r²SCAN+rVV10 run on initially bare Cu(100), after adsorbing 15.8 O per nm², 1.01 nm² cell (remark: a rebuilt layer, which a real surface needn't reach; from a provisional projection; r2SCAN+rVV10's magnetism here may be an artefact) finished: O-Cu ICOHP (avg.), added O attached to 3 Cu = -3.11 eV, mean O-Cu bond order (ICOBI) for added O bonded to 3 Cu = 0.39